When Mg2BaTe2S (Imm2, #44) is calculated with DFT-r2SCAN, the energy of mixing ΔE_mix (reference states: BaMg2S3 and BaMg2Te3, both in space group Immm) is 38.56 meV per atom.